DFT results

Crystal & Case & Functional & Result \\
\hline
Si-I & defect pair of a substitutional boron atom and interstitial hydrogen, charge 0, C3v symmetry, local vibrational mode: the 3rd highest of 3 & DFT-r2SCAN & ¹¹B→¹⁰B isotope shift of the harmonic frequency for the defect's B atom 18.6 cm^-1 \\
4H-SiC & defect pair of interstitial oxygen and interstitial oxygen, 4H polytype, charge 0, Cs symmetry, local vibrational mode: the highest of 4 & DFT-r2SCAN & harmonic isotopic frequency shift on replacing ¹⁶O with ¹⁸O at both O sites of the defect -27.3 cm^-1; harmonic wavenumber shift on replacing ¹²C with ¹³C at a neighboring site 1.39 Å from the defect O atom -23.3 cm^-1 \\